Computed values

O on Se's site next to interstitial H in 2H-WSe2 (space group P63/mmc) (2H polytype, at the measured lattice, charge +1, atom: W with 1 O at 2.19 Å and 5 Se at 2.51 to 2.53 Å, 2.2 Å from the defect) was studied in HSE06 ΔSCF on r2SCAN geometries (remark: such values missed their lab check, which had only other elements), where its W 4f core-level shift relative to the perfect crystal equals 0.70 eV. Within r2SCAN ΔSCF, a complex of C on the S site and a vacancy on the W sublattice (C_S–V_W) in 2H-S2W (space group P6_3/mmc) (2H polytype, at the measured lattice, charge -2, atom: W with 1 C at 2.25 Å and 5 S at 2.37 to 2.49 Å, 2.2 Å from the defect) (remark: such values missed their lab check, which had only other elements) is found to have a W 4f core-level shift relative to the perfect crystal of -0.91 eV, an initial-state W 4f binding-energy shift with respect to the pristine crystal of -0.80 eV and a core-hole screening component of the tungsten 4f XPS chemical shift vs. the defect-free crystal of -0.11 eV.